First-principles data

Within optB88-vdW//rev-vdW-DF2, H loss from adsorbed NH₃ to give NH₂* and H* on Mo(110) after preadsorption of 2.3 C5H5 per nm² (periodic surface cell of 1.75 square nanometres) (remark: not checked against measurements) is found to have a ΔE_rxn (species adsorbed separately) of -0.92 eV.
The reaction Ru(dmbd)(CO)3 → C9H9O3Ru* + H* (by C-H scission; Ru(dmbd)(CO)3 = tricarbonyl(2,3-dimethylbutadiene)ruthenium) on bare Ru(0001) surface (1.01 nm² periodic slab model) was studied in r²SCAN+rVV10 (remark: not checked against measurements; other bonds change too), where its adsorbed-product state energy with respect to the isolated reactants (with annealing of the surface) equals -4.82 eV.
The reaction Si-O + NH3 → Si-NH2 + H-O of one molecule with one Si-O bond in SiO₂ glass of ordinary density modelled by the bond-switching method (attack on Si bonded to 4 O, cleaving one typical 1.62 Å bond to O that bridges 2 Si at 157°) was studied in rev-vdW-DF2 on r²SCAN+rVV10 geometries (remark: the same calculation in r2SCAN+rVV10 missed its lab check on reaction energies; the glass is a bond-switching model), where its E(product) − E(empty glass) − E(free molecule) equals 1.23 eV.